Computed values

crystal; space group; functional; birefringence; n; experiment
Bi2O3; Ia-3; r2SCAN, of the electrons alone, at long wavelengths; 0.000; 2.566; Bi2O3 (monoclinic, P21/c): refractive index = 2.45 (at 589 nm, only one index listed)
LiAgTiO3; C2/c; HSE06, of the electrons alone, at long wavelengths; 0.122; 2.337; -
Li2O2; P-62m; r2SCAN, of the electrons alone, at long wavelengths; 0.312; 1.657; -
inverse trirutile Cr2WO6; P4_2/mnm; PBEsol+U, of the electrons alone, at long wavelengths; 0.127; 2.626; -
Zn3TeS2; Cc; r2SCANh, of the electrons alone, at long wavelengths; 0.014; 2.451; -
K2MgTe2; Cmc2_1; r2SCAN, of the electrons alone, at long wavelengths; 0.079; 2.037; -
Ba4Zr3TiO12; I4mm; HSE06, of the electrons alone, at long wavelengths; 0.012; 2.110; -
KMg4(PO4)3; Pnnm; r2SCAN, of the electrons alone, at long wavelengths; 0.008; 1.563; -